r²SCAN+rVV10 run on bare (0001) face of beta-Si3N4, surface Si atom (bonded to 3 N, and to C of the adsorbate; 0.2 Å below the adsorbate-free surface's top heavy atom) beside reacted HfCp(NMe2)3 (split into C11H22HfN3 (on N and Si) and H (on N)), coverage 0.67 per nm² (remark: the surface is metastable, as it has a lower form; other products may be lower) finished: shortest bond length Si-N = 1.64 Å, longest bond length Si-N = 1.83 Å, bond length Si-C (to the adsorbate) = 1.88 Å